{"compound": "NNb", "space_group": "Fm-3m, cubic", "system": "stretched along [111], otherwise unconstrained", "method": "r2SCAN", "remark": "in r2SCAN the structure is unstable, or nearly so, even before it's strained", "separation of the niobium–nitrogen neighbours most extended by the load at 57.5% applied tensile strain [angstrom]": 2.587, "separation of the niobium–nitrogen neighbours most extended by the load at 60% applied tensile strain [angstrom]": 2.611}